| Formula | Case | Method | Remark | Result |
|---|---|---|---|---|
| clean TiN (100) facet | reaction [C2H5O]* + Mo(CO)6 → [C2H5O]Mo(CO)5* + CO at a full inhibitor layer of ethanol (bound by EtOH → C2H5O* + ½ H2; 6.7 per nm²), lateral cell area 1.78 nm², under 10 Pa of gas | transition-state theory on optB88-vdW//r2SCAN+rVV10 | not checked against measurements; from a constrained structure, not a true saddle; its electronic state is in doubt; with estimated vibrations | common logarithm of the forward reaction rate coefficient (per second, from the adsorbed state) at 250 °C -31.2 |
| amorphous SiO2 with 4.1×10¹⁴ OH/cm² | reaction [C6H5O]* + MoCl5 → Cl* + [C6H5O]MoCl4 at a full inhibitor layer of phenol (bound by phenol + OH* → C6H5O* + H2O; 4.1 per nm²), surface cell area 1.45 nm² | r2SCAN+rVV10 | one patch of a glass that a learned potential made; the slab has a lower form | d(Mo–O) of the reacting pair at the TS 2.02 angstrom; d(Cl–Si) of the reacting pair at the TS 2.17 angstrom; d(Mo–Cl) of the reacting pair at the TS 2.53 angstrom; d(O–Si) of the reacting pair at the TS 2.28 angstrom |
| amorphous HfO2 with 6.7×10¹⁴ OH/cm² | tetrakis(dimethylamido)hafnium adsorbed on a full inhibitor layer of butyltrihydroxysilane (bound by Si(nBu)(OH)3 + OH* → SiC4H11O3* + H2O; 4.2 per nm²), less one molecule per cell,, lateral cell area 1.19 nm², under 10 Pa of gas | transition-state theory on optB88-vdW//r2SCAN+rVV10 | not checked against measurements; one patch of a glass that a learned potential made; the reference layer relaxed to a lower form; with estimated vibrations | log10 θ_mol,eq (fractional, non-reactive) at 250 °C -4.2 |
| clean W(110) | reaction [C11H26NSi]* + HfCp(NMe2)3 → NMe2* + [C11H26NSi]Hf(C5H5)(NMe2)2* (HfCp(NMe2)3 = (cyclopentadienyl)tris(dimethylamido)hafnium) at a full inhibitor layer of (dimethylamino)dimethyl(octyl)silane (bound by SiMe2(nOct)(NMe2) → SiC11H26N* + CH3*; 1.3 per nm²), lateral cell area 1.48 nm², under 10 Pa of gas | transition-state theory on rev-vdW-DF2//r2SCAN+rVV10 | not checked against measurements; from a constrained structure, not a true saddle; the final products' energy is unknown; with estimated vibrations | log10 of the net turnover frequency in s⁻¹ at 150 °C, neglecting competing reactions -50.7; log10 of the net turnover frequency in s⁻¹ at 250 °C, neglecting competing reactions -42.4; log10 of the net turnover frequency in s⁻¹ at 350 °C, neglecting competing reactions -36.7 |
| clean Ru(0001) | bis(cyclopentadienyl)dimethylhafnium adsorbed on a full inhibitor layer of bis(dimethylamino)dimethylsilane (bound by SiMe2(NMe2)2 → SiC6H17N2* + ½ H2; 1.9 per nm²), surface cell area 1.57 nm² | r2SCAN+rVV10 | - | shortest H(molecule)–H(inhibitor) distance 2.19 angstrom; Hf height of the precursor above the pristine layer's top heavy atom 2.3 angstrom; net Bader charge on the adsorbed molecule 0.00 e |
| OH-terminated wz-CoO(0001), 5.7 bridge-bonded OH per nm², a model for cobalt's native oxide | reaction [C4H9O3P]* + Ru(tmm)(CO)3 → [C4H9O3P]Ru(tmm)(CO)2* + CO (Ru(tmm)(CO)3 = tricarbonyl(trimethylenemethane)ruthenium) at a full inhibitor layer of butylphosphonic acid (bound by BuPO3H2 → PC4H10O3* + H*; 2.8 per nm²), less one molecule per cell,, surface cell area 1.40 nm² | r2SCAN+rVV10 | an unconfirmed saddle | Bader atomic charge of the O atom taking part in the reaction, at the transition state -1.53 e; Bader atomic charge of the Ru atom taking part in the reaction, at the transition state 0.91 e; Bader atomic charge of the C atom taking part in the reaction, at the transition state 1.13 e |
| bare Pt(111) | reaction Ru(chd)(CO)3 → Ru(chd)(CO)2* + CO* (Ru(chd)(CO)3 = tricarbonyl(1,3-cyclohexadiene)ruthenium), 1.07 nm² cell | optB88-vdW//r2SCAN+rVV10 | r2SCAN+rVV10 missed its lab check on barriers; a higher saddle may lie on the way; an unconfirmed saddle; its electronic state is in doubt; the adsorbed molecule has a nearly broken bond | activation barrier from the adsorbed state 0.12 eV |
| bare Ir(111) | tetrakis(dimethylamido)hafnium adsorbed on a full inhibitor layer of aniline (bound by aniline → aniline*; 1.3 per nm²), 1.59 nm² cell | transition-state theory on r2SCAN+rVV10 | not checked against measurements; with estimated vibrations | Arrhenius Ea for molecular desorption at 250 °C 1.24 eV; log10 of the prefactor of molecular desorption in s⁻¹ at 250 °C 19.1; log10 of the molecular desorption rate constant in s⁻¹ at 150 °C 4.3; log10 of the molecular desorption rate constant in s⁻¹ at 250 °C 7.1; log10 of the molecular desorption rate constant in s⁻¹ at 350 °C 9.0 |